Calculated properties

Formula, Space group, System, Method, Defect formation energy [eV]
monoclinic K2NaGaI4, P2/m, "neutral point defect Na_K (site 1 of 2), 32-atom cell, μ_i = μ_i(pure element)", MACE-MPA-0 (machine-learned potential), 0.5
trigonal Sc3Ir2Ga3, P31m, "neutral point defect Ir_Sc, 24-atom cell, μ_i = μ_i(pure element)", DFT (r2SCAN), 1.3